{"compound": "Ag7Sn", "space_group": "Fm-3m, #225", "system": "V(Sn)^0 defect, 32-atom supercell, Sn-rich conditions", "method": "PET-OMat-S (machine-learned potential)", "formation energy [eV]": 0.93}
{"compound": "Y2InAlN4", "space_group": "Pm, #6", "system": "V(In)^0 defect, vs. pure elements, 32 atoms/cell", "method": "HSE06", "remark": "doubtful: it includes the strain energy of another functional's geometry", "formation energy [eV]": 5.63}
{"compound": "Zr7C3N4", "space_group": "Cm, #8", "system": "V(C)^0 defect (site 1 of 3), vs. pure elements, 42 atoms/cell", "method": "SOGGA", "remark": "doubtful: it includes the strain energy of another functional's geometry", "formation energy [eV]": 1.28}
{"compound": "VMo2TaS8", "space_group": "P3m1, #156", "system": "Ta(Mo)^0 defect (site 2 of 2), vs. pure elements, 36 atoms/cell", "method": "PET-OMat-S (machine-learned potential)", "remark": "doubtful: it includes the strain energy of another functional's geometry", "formation energy [eV]": -0.48}
{"compound": "Hf2Nb2CN3", "space_group": "P2/m", "system": "neutral N-on-C antisite, 32-atom cell, from the pure elements", "method": "r2SCAN+SOC", "remark": "doubtful: it includes the strain energy of another functional's geometry", "formation energy [eV]": -1.68}
{"compound": "Sn2Pt2SSe7", "space_group": "P1, #1", "system": "V(Pt)^0 defect (next to 6 Se), vs. pure elements, 36 atoms/cell", "method": "HSE06", "remark": "doubtful: it includes the strain energy of another functional's geometry", "formation energy [eV]": 3.52}
{"compound": "Rh5Sn", "space_group": "Cmmm, #65", "system": "V(Sn)^0 defect, 36-atom supercell, Rh-rich conditions", "method": "LDA", "remark": "doubtful: it includes the strain energy of another functional's geometry", "formation energy [eV]": 3.25}
{"compound": "Hf2Zr5C3N4", "space_group": "Cm, #8", "system": "V(Zr)^0 defect (site 3 of 5), vs. pure elements, 42 atoms/cell", "method": "PET-OMat-S (machine-learned potential)", "formation energy [eV]": 3.37}
{"compound": "Ca4Pt3Ag", "space_group": "R-3m, #166", "system": "Ca(Pt)^0 defect (8-fold site), vs. pure elements, 32 atoms/cell", "method": "PBEsol", "formation energy [eV]": 1.97}
{"compound": "Pt5Se8Te2", "space_group": "P-3m1, #164", "system": "V(Se)^0 defect (site 4 of 4), vs. pure elements, 45 atoms/cell", "method": "rVV10", "formation energy [eV]": 1.73}
{"compound": "CaAuCu4", "space_group": "F-43m, #216", "system": "V(Cu)^0 defect, vs. pure elements, 24 atoms/cell", "method": "PBEsol", "formation energy [eV]": 0.79}
{"compound": "Hf4Nb2C3N3", "space_group": "P2/m, #10", "system": "V(Hf)^0 defect (site 2 of 2), vs. pure elements, 24 atoms/cell", "method": "r2SCAN", "formation energy [eV]": 4.70}